Compound & Space group & Case & Method & Result \\
\hline
PN2F5 & Immm & - & DD-PBE0 & calculated smallest valence-to-conduction band gap at the same k-point 14.08 eV \\
SnC & P6₃mc & uniaxially strained by +1.6% along [112̄0] & r²SCAN & V/N 16.2 A^3/atom \\
Ag₂HgSiSSe₃ & Cm & - & MACE-MPA-0 (machine-learned potential) & formation energy per atom -0.29 eV/atom \\
Sr2CuMnO3Se & P4/nmm & - & HSE06 & total magnetic moment per atom 0.51 μB/atom \\
AlB₅N₅P & P6̄m2 & - & HSE06 & calculated energy gap 0.79 eV \\
Rh₈AgAu & P2/m & - & r²SCAN+SOC & V/N 14.4 A^3/atom \\
Na3In3Ga2N6 & P-6 & - & WC & calculated energy gap 0.00 eV \\
Mg6Ni2Ag & P-3m1 & - & MACE-MPA-0 (machine-learned potential) & elastic constant C44 14.27 GPa; Hill-averaged Poisson ratio 0.356; longitudinal sound velocity v_l (polycrystalline) 4.663 km/s; transverse acoustic velocity v_T in polycrystalline form 2.207 km/s; elastic Debye temperature θ_D 283.9 K \\
Rb2Cu2HfTe4 & C2/m & - & r²SCAN & V/N 29.9 A^3/atom \\
C8H9NSe & P-1 & at 1.5 GPa & DD-RSH-CAM & calculated energy gap 3.66 eV \\
ordered Hg₀.₈Zn₀.₂Se₀.₈Te₀.₂ & Imm2 & biaxially strained by -2% in the (001) plane & r²SCAN & distance from Hg to its farthest first-shell neighbor 2.804 Å; ε_zz (z normal to the (001) plane) 2.800 % \\
ordered Sc₀.₇₅In₀.₂₅N & Pm3̄m & biaxially strained by +1% in the (001) plane & PBEsol & density 5.409 g/cm^3; mean distance to the closest neighbouring atom 2.248 Å; minimum first-shell distance around N 2.248 Å; distance from N to its farthest first-shell neighbor 2.285 Å; ε_zz (z normal to the (001) plane) -0.628 % \\